Computed values

- full-Heusler Co₂FeGe: rVV10 volume 12.0 Å³/atom